Simulation summary

In experiments on BaTiO3 (tetragonal, P4mm) at ambient pressure, the smallest direct gap is 3.05 eV (single crystal, 298 K, from k^2 extrapolation, optical absorption edge). tetragonal BaTiO3 in P4mm (at 2 GPa) was studied in PBE, where its theoretical minimum vertical band gap equals 2.213 eV.
Within GW (G0W0@PBE), S in P3121 is found to have a theoretical minimum vertical band gap of 4.373 eV.